Computed values

Calculations on Mo(PF₃)₂* → Mo(PF₃)* + PF₃* on Si-terminated Mo₅Si₃(110) with optB88-vdW//rev-vdW-DF2 (remark: the same calculation in rev-vdW-DF2 missed its lab check; an earlier saddle may be higher) yield an activation energy (Ea) relative to the adsorbed reactant state of 1.73 eV.
With RPBE ΔSCF on r2SCAN+rVV10 geometries, we obtain for a Cl atom (in ClSi; bonded to Si) of reacted SiHCl3 (split into ClSi (on Ta), H (on Ta) and 2 × Cl (on Ta)) on uncovered (110) face of tantalum (at a coverage of 0.81/nm²) (remark: its lab check passed, but had no case like this; other products may be lower) a Cl 2p3/2 binding energy (referenced to the Fermi level, calibrated to one measured line) of 198.82 eV.
With HSE06 (relaxed in HSE06), we obtain for interstitial Cl in amorphous In-Ga-Zn oxide (In:Ga:Zn = 3:2:1) (at a site where it rests at charge -1 as a chloride ion, with Cl bonded to In at 2.60 Å, In at 2.85 Å, Fermi level at the conduction band minimum, against ½Cl2) (remark: a learned potential made the glass; not checked against measurements; one site in one model; includes a lasting rearrangement of the glass) an E_f (q = -1) of -0.50 eV.
Calculations on cleavage on the (111) plane of PbS [Fm-3m] (cut between atomic planes 1.73 Å apart, with Pb outermost on one side and S on the other) with r2SCAN (remark: on a k-mesh that may miss the band edges) yield a calculated Eg with the two halves rigidly pulled apart by 1.05 Å of 0.31 eV, a calculated Eg with the two halves rigidly pulled apart by 1.4 Å of 0.00 eV, a calculated Eg with the two halves rigidly pulled apart by 1.9 Å of 0.00 eV, a calculated Eg with the two halves rigidly pulled apart by 2.6 Å of 0.00 eV and a calculated Eg with the two halves rigidly pulled apart by 3.6 Å of 0.00 eV.
Calculations on a surface O atom (bonded to 3 La, and to Hf of the adsorbate; 0.3 Å below the adsorbate-free surface's top heavy atom) beside the adsorbed product of the step O-Hf(NEtMe)3* + H2O → O-Hf(NEtMe)2(OH)* + HNEtMe (earlier: Hf(NEtMe)4 binds at O-H and loses NEtMe as HNEtMe) on hydroxylated hexagonal La2O3(0001), with 10.0 OH per nm² (coverage 0.83 per nm²) with r2SCAN+rVV10 (remark: one of several forms of this termination; the surface is metastable, as it has a lower form; the product may have lower forms) yield a smallest bonded O–La distance of 2.36 angstrom, a max. O-La bond distance of 3.08 angstrom and an interatomic distance of the O-Hf bond (substrate to adsorbate) of 1.99 angstrom.
Calculations on an N dangling bond (backed by two Si) with added F near the interface of Si3N4 on the polar faces of GaN (5.4 Å into the amorphous Si3N4 from interface 1, the Ga face, (0001), of GaN against Si3N4) with HSE06 (remark: one site in one model; the site was built around H, so may be tight; a lower structure may be missing; a nearby site is lower; a lower state of another sort isn't counted; not checked against measurements) yield a F binding energy, EF at the top of the GaN valence band, reference interstitial F 4.7 Å into amorphous Si₃N₄, positive when bound of -0.85 eV.
Calculations on cleavage of AlF₂* into AlF* + F* on a D0₂₃ ZrAl₃(110) slab terminated by Al with harmonic transition-state theory on optB88-vdW//rev-vdW-DF2 (remark: the same calculation in rev-vdW-DF2 missed its lab check on barriers) yield a log10 of the forward rate constant in s⁻¹ at 200 °C of 7.1, a log10 of the forward rate constant in s⁻¹ at 300 °C of 8.2, a log10 of the forward rate constant in s⁻¹ at 400 °C of 8.9 and a log10 kb (s⁻¹ per site, unit coverages) at 300 °C of 11.0.
With HSE06 on r2SCAN+rVV10 geometries, we obtain for anatase TiO2 with 1 Be for Ti and 2 Sb for Ti in 16 formula units (lowest arrangement found, stress-free, space group P1) (remark: not checked against measurements) a calculated Eg of 3.93 eV.
Calculations on a single interstitial Ni atom in a-Zn₂SiO₄ (charge state q = +1, lowest-energy site per supercell, averaged over supercells) with r2SCAN (remark: a learned potential made the glass) yield a Bader charge on the Ni atom of 0.79 e and a total magnetisation of 1 μB.
With r2SCAN on r2SCAN+rVV10 geometries, we obtain for a surface O atom (bonded to 2 Hf; level with the adsorbate-free surface's top heavy atom) beside intact adsorbed B2H6 on clean monoclinic HfO₂(001) surface (at a coverage of 0.95/nm²) (remark: the surface is metastable, as it has a lower form; at best metastable, as a reacted form is lower; a bond of the surface opens) an O Bader charge (ground state) of -1.25 e and an O Bader charge (core-hole state, incl. hole charge) of -0.75 e.
With DD-r2SCAN, we obtain for As at the Al position (As(Al)) in wurtzite aluminium nitride (μ_tot(q = -1) = 1 μB, μ_tot(q = -2) = 0 μB) (remark: one charge is never the lowest (negative U)) a generalized coordinate change ΔQ, charge states -1/-2 of 1.85 amu^½ Å and a largest shift in atomic position between the relaxed -1 and -2 charge states of 0.23 angstrom.
Calculations on the third intermediate in the aqueous cleavage of the Si-H bond of SiH2(NH2)-H (a cluster model of hydrogen-rich nitride or polysilazane) by HF2⁻ (3 further explicit waters, etchant at 1 mol/L, associative path; at this point: with the bond broken and a new group on the center) with B3LYP-D4/C-PCM yield a Si–H distance to the leaving group of 3.626 angstrom.
Calculations on C on O's site next to interstitial Li in α-quartz SiO2 [P3221] (in its lowest form at each charge) with HSE06 (remark: the supercell may bias an open shell's anisotropy; not checked against measurements) yield a change in defect formation energy at -1.5% volumetric strain under hydrostatic deformation, charge state 0 of 33 meV, a change in defect formation energy at +1.5% volumetric strain under hydrostatic deformation, charge state 0 of -27 meV, a strain-induced shift in formation energy under -2% in-plane biaxial strain on (001), charge state q = 0 of 91 meV, a strain-induced shift in formation energy under +2% in-plane biaxial strain on (001), charge state q = 0 of -76 meV, a change in defect formation energy at -1% strain under uniaxial stress along [100] for charge state 0, most favorable orientation of -1 meV and a change in defect formation energy at +1% strain under uniaxial stress along [100] for charge state 0, most favorable orientation of -44 meV.
Calculations on monoclinic (P21/c) ZrO₂ with Y on 3.12% of cation sites and Cl on 1.56% of anion sites (zero pressure, one Zr₃₁YO₆₃Cl SQS) with PBEsol yield a tr(ε^S)/3 (static, relative) of 21.0, a lowest eigenvalue of the clamped static dielectric tensor of 17.3, a median principal value of the static relative permittivity tensor, constant strain of 21.7 and a largest eigenvalue of the static dielectric tensor at fixed strain of 24.0.
With RPBE, we obtain for one W adatom on the Pt(111) surface biaxially compressed by 3% (remark: the same calculation in r2SCAN+rVV10 missed its lab check on metal adatoms) an Eb of the adatom relative to the free atom (negative = bound) of -5.324 eV.
With HSE06 on r2SCAN geometries, we obtain for an O atom (bonded to 4 In; 3.21 Å from the defect) at an O vacancy holding one H (charge +1; as H on metal; the missing O was bonded to 2 In and 1 Zn; nearest metals Zn at 1.8 Å, In at 2.1 Å, In at 2.6 Å, In at 3.7 Å and Zn at 3.8 Å) in indium zinc oxide (amorphous, 2 In per 1 Zn) (remark: such values missed their lab check; a learned potential made the glass; includes a lasting rearrangement of the glass) a ¹⁷O quadrupole coupling C_Q (eQV_zz/h) of -2.89 MHz.